Calculated properties

| crystal | symmetry | case | theory | remark | heat of formation [eV atom⁻¹] |
|---|---|---|---|---|---|
| Hf5TiZr2O2 | I4/mmm | - | AM05 | doubtful: it includes the strain energy of another functional's geometry | -1.09 |
| MnAsS4 | No. 12 | - | PET-OMat-S (machine-learned potential) | doubtful: it includes the strain energy of another functional's geometry | -0.31 |
| intermetallic Hf2Ni2Zn3 | No. 12 | - | DFT-LDA | doubtful: it includes the strain energy of another functional's geometry | -0.40 |
| AgGe2As3 | No. 9 | - | DFT (r2SCAN) | - | 0.02 |
| La8As5S3 | No. 166 | - | MS1 | - | -1.92 |
| Zr2Ti4NbN7 | Immm | - | hybrid DFT (HSE06) | - | -1.69 |
| intermetallic Sc6IrCo5 | No. 65 | - | BEEF-vdW | doubtful: it includes the strain energy of another functional's geometry | -0.49 |
| CaIn2Te3S | C2 | - | hybrid DFT (HSE06) | - | -0.81 |
| ZrVTe4 (zirconium vanadium telluride) | No. 10 | ultrathin sheet, 1-layer slab | HSE06+D3(BJ) | doubtful: it includes the strain energy of another functional's geometry | -0.55 |
| Sr2TaNbO7 (strontium tantalum niobium oxide) | No. 38 | - | MS1 | doubtful: it includes the strain energy of another functional's geometry | -3.11 |
| Zr6Sc2SO | No. 225 | - | AM05 | - | -0.90 |
| intermetallic Ni6Ga8Al | No. 148 | - | DFT (r2SCAN) | - | -0.45 |